{"formula": "La4As2SSe2", "sg": "C2/m", "case": "+2% uniaxial strain along [010]", "xc": "CHGNet 0.3.0 (machine-learned potential)", "E_strained − E_unstrained [meV/atom]": 1.406, "uniaxial stress σ (positive in tension) [GPa]": 0.738}
{"formula": "W2CrTe4Se2", "sg": "P3m1", "case": "spins ferromagnetic", "xc": "r²SCAN+rVV10", "net magnetization [Bohr magnetons per atom]": 0.23}
{"formula": "CS2", "sg": "Pbcn", "xc": "DFT-LDA", "hole effective mass (harmonic mean over directions) [m₀]": 0.842}
{"formula": "ZrRhCuIn", "sg": "F-43m", "xc": "PET-OMat-S (machine-learned potential)", "lowest optical-branch frequency at the BZ center (negative for an imaginary mode) [cm-1]": 89.63}
{"formula": "C6H6Se4", "sg": "P2_1", "xc": "rVV10", "formation enthalpy [eV atom⁻¹]": 0.19}
{"formula": "InGa3AsSb3", "sg": "Amm2", "xc": "MACE-MPA-0 (machine-learned potential)", "shear modulus (VRH average) [GPa]": 23.90, "Hill-averaged Young's modulus [GPa]": 61.37, "Voigt-Reuss-Hill Poisson ratio ν_VRH": 0.284, "empirically estimated Vickers hardness [GPa]": 3.609, "speed of sound (longitudinal, polycrystalline) [km s⁻¹]": 3.856, "transverse wave speed c_T in a polycrystalline solid [km s⁻¹]": 2.118}
{"formula": "CaCdC2O6", "sg": "R-3", "xc": "MS1", "average electron effective mass [m₀]": 0.86}
{"formula": "CsIF2", "sg": "R-3m", "xc": "DFT (PBEsol)", "hole effective mass (harmonic mean over directions) [m₀]": 1.894, "elastic stiffness coefficient c11 [GPa]": 18.52, "elastic stiffness coefficient c12 [GPa]": 10.78, "elastic stiffness coefficient c13 [GPa]": 10.97, "elastic stiffness coefficient c33 [GPa]": 15.56}